First-principles data

Compound & System & Method & Remark & Result \\
\hline
amorphous In-Ga-Zn oxide (In:Ga:Zn = 1:2:1) & Ga atom (neighbours O at 1.87, 1.91 and 1.92 Å; nearest metal Zn at 2.99 Å; 1.64 Å from the defect) with the most spin in its sphere at an O vacancy (charge +1; the missing O was bonded to 2 Ga and 1 Zn; nearest metals Ga at 1.6 Å, Zn at 2.6 Å, Ga at 2.7 Å, Ga at 2.9 Å and Ga at 3.1 Å) & r2SCAN & a learned potential made the glass; this form is never the stable one in HSE06 & l = 0 component of the spin population in the atom's PAW augmentation sphere 0.159 electrons; on-site p spin magnetisation within the PAW radius 0.117 electrons; local d spin magnetization in the PAW sphere 0.006 electrons \\
AlH$_3$F(ads) → AlH$_3$(ads) + F(ads) on IrAl(110) with mixed Al/Ir termination & - & optB88-vdW//rev-vdW-DF2 & this method puts whole depositions too far uphill; a bond is so stretched that an adsorbate may be little more than its pieces & reaction energy for separately adsorbed reactants and products 1.17 eV \\
ZnO & Na at the Zn position, charge state -1, free-carrier scattering neglected, directionally averaged & r2SCAN + T-matrix and Boltzmann transport & this method missed its lab check on dopants that give free carriers; the defect's scattering is probably a little low & defect concentration giving Δκ$_L$/κ$_L$,0 = −10% at 300 K 5e+19 cm^-3; defect concentration giving Δκ$_L$/κ$_L$,0 = −50% at 300 K 6.1e+20 cm^-3 \\
amorphous Si3N4 with 4.3 NH2 and 4.3 NH per nm² & reaction N-H* + Ru(tmm)(CO)3 → N-Ru(CO)3(tmm·H)* (Ru(tmm)(CO)3 = tricarbonyl(trimethylenemethane)ruthenium) at a full inhibitor layer of trichloro(propyl)silane (bound by Si(nPr)Cl3 + H* → SiC3H7Cl2* + HCl; 2.6 per nm²), 1.16 nm² cell & optB88-vdW//r2SCAN+rVV10 & not checked against measurements; a higher saddle may lie on the way; from a constrained structure, not a true saddle; its edge-sharing tetrahedra may be unusually reactive; one patch of a glass that a learned potential made; the slab has a lower form & TS energy relative to separated reactants 2.03 eV; activation barrier from the adsorbed state 2.86 eV; transition-state energy difference between the inhibited and uninhibited surfaces (inhibited − uninhibited, each at its best site) 1.90 eV \\
CH$_3$I(ads) → CH$_3$(ads) + I(ads) on CoAl(110) with mixed Al/Co termination & - & r2SCAN+rVV10//rev-vdW-DF2 & not checked against measurements; the slab's lower magnetic state isn't used & reaction energy for separately adsorbed reactants and products -1.85 eV \\
single Au atom adsorbed on Pt(111) & - & RPBE & the same calculation in r2SCAN+rVV10 missed its lab check on barriers & lowest-barrier direction's hop activation energy 0.171 eV \\
the reaction Al(hfac)I* → Al(hfac)* + I* on Al-terminated θ-CuAl2(001) & hfac: hexafluoroacetylacetonate & optB88-vdW//rev-vdW-DF2 & this method puts whole depositions too far uphill & reaction energy for separately adsorbed reactants and products 0.80 eV \\
the (211) twin boundary in C11b WSi2 & - & LAK + Landauer transport & the same calculation in r2SCAN missed its lab check on pure metals' clean boundaries; sensitive to the cell, as the crystal has few channels & resistance-area product 10.4 fΩ m²; mean electron reflectivity 58.0 %; ballistic Landauer conductance per unit area 0.05581 ×10¹⁵ S/m² \\